With HSE06 with spin–orbit coupling, we obtain for AlSb/GaSb on GaAs0.125Sb0.875(001) a conduction band discontinuity ΔE<sub>c</sub> (positive if higher in GaSb) of -0.270 eV, a valence band discontinuity ΔE<sub>v</sub> (positive if higher in AlSb) of -0.454 eV, a theoretical bandgap of AlSb of 1.364 eV and a theoretical bandgap of GaSb of 0.640 eV. In the lab, the interface of GaSb with AlSb shows a conduction band offset of 0.5 eV (AlSb's edge is the higher, superlattice) and a valence band offset of 0.4 eV (in size, superlattice, photoemission).

With r2SCAN meta-GGA, we obtain for CoGa3 on AlN(0001) an interface energy of 1.82 J/m2.